DFT-LDA gives Ba [Im-3m] (+1.2% uniaxial strain along [111]) an ab-plane ρ × λ of 21.31 10⁻¹⁶ Ω m², a ρλ figure of merit for c-axis transport of 21.57 10⁻¹⁶ Ω m², an E(ε) − E(0) of 0.858 meV/atom and an applied uniaxial stress (σ > 0 for tension) of 0.439 GPa.